r2SCAN+rVV10 gives the reaction SiH4(g) → SiH3* + H* (dissociative adsorption) at two neighbouring rebonded atoms at a step's foot (bare Ge and bare Ge) on otherwise H-covered Si(001)-(2×1) with SB steps (rebonded) (4.73 nm² cell) a bond distance of the new Si-Ge bond in the product state of 2.37 angstrom and a bond distance of the new H-Ge bond in the product state of 1.54 angstrom.